Simulation summary

| compound | system | functional | remark | Bader charge of Cl (ground state) [e] | Bader charge of Cl (with the core hole, counting its charge) [e] | adsorbate's gain of Bader electrons with the core hole (which overstates the charge transfer) |
|---|---|---|---|---|---|---|
| SiO2 (amorphous, Si-CH3 coverage 4.1 nm⁻²) | Cl atom (bonded to Si of the surface) of reacted atomic Cl (bonded to the surface, from which CH3 came loose), coverage 0.69 per nm² | r2SCAN on r2SCAN+rVV10 geometries | one small patch, and a learned potential made the glass; other products may be lower | -0.76 | 0.03 | 0.20 |
| HfO2(001) (monoclinic, clean surface) | Cl atom (bonded to 2 Hf of the surface) of reacted TiCl4 (split into Cl3Ti (on Hf and O) and Cl (on Hf)), coverage 0.95 per nm² | r2SCAN on r2SCAN+rVV10 geometries | the surface is metastable, as it has a lower form; other products may be lower | -0.66 | 0.04 | 0.22 |
| clean α-Al2O3(0001) surface | Cl atom (bonded to Al of the surface) of reacted NbCl5 (split into Cl4Nb (on Al and O) and Cl (on Al)), coverage 0.73 per nm² | r2SCAN on r2SCAN+rVV10 geometries | other products may be lower | -0.81 | 0.01 | 0.16 |